First-principles data

GaAl2N3 in Cc by r2SCAN meta-GGA (remark: signs depend on the cell's orientation) -> electronic contribution to the electro-optic coefficient r62 0.26 pm/V, electronic contribution to the electro-optic coefficient r21 0.26 pm/V, electronic contribution to the electro-optic coefficient r13 -0.18 pm/V